Calculated properties

- In2SeS2 (I41md), (100) surface: r2SCAN surface energy 0.48 J/m²
- LiCaLaTeO6 (Pc), (100) surface: r2SCAN surface energy 0.99 J/m²
- intermetallic Y7Co6Al5(011) slab (Pmn21): r2SCAN surface energy 1.35 J/m²
- Ba4La2Cu4Ta2O17 (P4/mmm), (112) surface: r2SCAN (remark: perhaps lowered by a distortion) surface energy 1.09 J/m²
- rubidium aluminum titanium oxide (RbAlTiO4) (Pna21), (100) facet: r2SCAN surface energy 0.51 J/m²
- In16 S16 Se7 Tl1(110) slab (Pmm2): r2SCAN surface energy 0.37 J/m²
- intermetallic Zr3Ta2BeGa3(10-10) slab (P63/mcm): PBEsol surface energy 2.02 J/m²
- CaPd2Ga2 (Fddd), (101) surface: r2SCAN surface energy 0.83 J/m²
- nickel silicide (NiSi2) (Fm-3m), (311) facet, spin-unpolarized: r2SCAN surface energy 1.39 J/m²
- sodium nickel gallium oxide (NaNi2GaO6) (Pmm2), (010) facet, spin-unpolarized: r²SCAN+U+rVV10 (remark: may be polar) surface energy 0.45 J/m²
- intermetallic LuY9Co8Al6(102) slab (Pm): r2SCAN surface energy 1.14 J/m²
- chalcopyrite CuGaTe2 (I-42d), (102) surface: r2SCAN surface energy 0.40 J/m²
- Ge7 O16 Po1(012) slab (P2): r2SCAN surface energy 0.79 J/m²
- zirconium iron ruthenium germanide (Zr4Fe3RuGe4) (P-42m), (103) facet: r2SCAN surface energy 1.99 J/m²
- eta-Fe5Si3(11-22) slab: r2SCAN surface energy 1.92 J/m²
- As1 Se3 Tl3(11-23) slab (R3m): r²SCAN+rVV10 surface energy 0.30 J/m²
- calcium titanium oxide (CaTi4O8) (P-1), (001) facet: r²SCAN+U+rVV10 (remark: may be polar) surface energy 0.90 J/m²
- Ge1 Si1 Zr6(013) slab (Amm2): r2SCAN surface energy 1.63 J/m²
- Zr2CO (Fd-3m), (311) surface: r2SCAN surface energy 2.07 J/m²
- Ge1 N1 Ti3(150) slab (Cmcm): r2SCAN surface energy 2.10 J/m²
- intermetallic HfRuIrIn(110) slab (F-43m): r2SCAN surface energy 2.14 J/m²
- B4 Bi1 Lu2 O12 Sc1(001) slab (P1): r2SCAN surface energy 0.85 J/m²
- iron aluminum silicide (Fe4AlSi3) (P4/mmm), (101) facet, spin-unpolarized: r2SCAN surface energy 2.89 J/m²
- Pb2InTe2Br (Immm), (011) surface: r²SCAN+rVV10 surface energy 0.33 J/m²